Computed values

r²SCAN gives CuIr<sub>2</sub>O<sub>6</sub> (P4<sub>2</sub>/mnm, no. 136) a calculated bandgap of 0.0 eV.